First-principles data

- columbium: PET-MAD-S 1.6 (machine-learned potential) G_Hill 7.86 GPa, VRH-averaged elastic modulus E 23.01 GPa, C11 142.6 GPa, C12 88.74 GPa, C44 2.27 GPa, Poisson's ratio (Voigt–Reuss–Hill average) 0.464; vs experimental value: shear modulus = 36.7 GPa (bcc), Young's modulus = 105 GPa (bcc, 298 K), C11 = 242 GPa (bcc), C12 = 135 GPa (bcc), C44 = 28.2 GPa (single crystal), Poisson's ratio = 0.397 (293 K, isotropic aggregate)
- Si₆GeC₃Sn₂ [P1]: PET-OMat-S (machine-learned potential) G_Hill 44.55 GPa, VRH-averaged elastic modulus E 112.4 GPa, max. Γ phonon freq. (computed cell) 1066 cm⁻¹
- Cd₃HgSTe₂Se [Cm]: PET-OMat-S+D3(BJ) (machine-learned potential) G_Hill 13.25 GPa, VRH-averaged elastic modulus E 35.93 GPa, max. Γ phonon freq. (computed cell) 253.3 cm⁻¹, alloy formation enthalpy from the R3m parent compounds Cd₃HgSTe₃ and Cd₃HgSSe₃ 6.151 meV per atom, Poisson's ratio (Voigt–Reuss–Hill average) 0.356, longitudinal sound speed in the polycrystalline material 3.114 km/s
- SnSi₂Ge₃ [Imm2]: PBE G_Hill 45.61 GPa, VRH-averaged elastic modulus E 109.7 GPa, Poisson's ratio (Voigt–Reuss–Hill average) 0.202, H_V (empirical estimate) 6.887 GPa, longitudinal sound speed in the polycrystalline material 5.250 km/s
- Fe₆CoNiB₈ [C2]: MACE-MPA-0 (machine-learned potential) G_Hill 152.4 GPa, VRH-averaged elastic modulus E 379.9 GPa, max. Γ phonon freq. (computed cell) 745.5 cm⁻¹, alloy formation enthalpy from the Imm2 parent compounds Fe₃NiB₄ and Fe₃CoB₄ 3.414 meV per atom, Poisson's ratio (Voigt–Reuss–Hill average) 0.246, longitudinal sound speed in the polycrystalline material 7.937 km/s
- CuAgI₂ [P4̄m2]: MACE-MPA-0 (machine-learned potential) G_Hill 8.62 GPa, VRH-averaged elastic modulus E 23.73 GPa, max. Γ phonon freq. (computed cell) 120.2 cm⁻¹
- ReMoWO₉ [P3m1]: MACE-MPA-0 (machine-learned potential) G_Hill 77.79 GPa, VRH-averaged elastic modulus E 201.2 GPa, max. Γ phonon freq. (computed cell) 961.0 cm⁻¹, Poisson's ratio (Voigt–Reuss–Hill average) 0.293, longitudinal sound speed in the polycrystalline material 6.676 km/s, v_t (polycrystal) 3.611 km/s
- Cd₄Zn₄SeTe₇ [Pm]: PET-OMat-S+D3(BJ) (machine-learned potential) G_Hill 16.73 GPa, VRH-averaged elastic modulus E 44.61 GPa
- ordered Sn₀.₅Si₀.₅O₂ [C2]: SevenNet-0 (machine-learned potential) G_Hill 17.02 GPa, VRH-averaged elastic modulus E 42.25 GPa, Poisson's ratio (Voigt–Reuss–Hill average) 0.241, longitudinal sound speed in the polycrystalline material 3.972 km/s, v_t (polycrystal) 2.319 km/s, elastic Debye temperature θ_D 289.9 K
- CeFeNiSi [Cmcm]: PET-OMat-S (machine-learned potential) G_Hill 34.25 GPa, VRH-averaged elastic modulus E 93.79 GPa
- HfVO4 [P21]: PET-OMat-S+D3(BJ) (machine-learned potential) G_Hill 104.5 GPa, VRH-averaged elastic modulus E 263.2 GPa, Poisson's ratio (Voigt–Reuss–Hill average) 0.260, longitudinal sound speed in the polycrystalline material 6.422 km/s, v_t (polycrystal) 3.658 km/s, elastic Debye temperature θ_D 554.5 K
- Nb₇W [Im3̄m]: MACE-MPA-0 (machine-learned potential) G_Hill 24.04 GPa, VRH-averaged elastic modulus E 69.22 GPa, C11 301.8 GPa, C12 137.4 GPa, C44 6.98 GPa, mixing energy relative to Nb and W in the Im3̄m structure -23.45 meV per atom
- TiGeSi₂N₄O₂ [P1]: SevenNet-l3i5 (machine-learned potential) G_Hill 55.47 GPa, VRH-averaged elastic modulus E 138.8 GPa, max. Γ phonon freq. (computed cell) 941.6 cm⁻¹, alloy formation enthalpy from the P21 parent compounds GeSiN₂O and TiSiN₂O 13.02 meV per atom, Poisson's ratio (Voigt–Reuss–Hill average) 0.252, longitudinal sound speed in the polycrystalline material 7.230 km/s
- Bi4Sb2Te9 [C2/m]: PET-OMAD-S+D3(BJ) (machine-learned potential) G_Hill 19.45 GPa, VRH-averaged elastic modulus E 50.74 GPa, Poisson's ratio (Voigt–Reuss–Hill average) 0.305
- Ga₇P₄Sb₃ [R3]: r2SCAN+SOC G_Hill 46.24 GPa, VRH-averaged elastic modulus E 113.7 GPa, C11 138.6 GPa, C12 39.62 GPa, C13 31.51 GPa, C33 148.7 GPa
- ordered Sc₀.₅In₀.₅N [Pmmn]: PET-MAD-S 1.6 (machine-learned potential) G_Hill 117.2 GPa, VRH-averaged elastic modulus E 292.2 GPa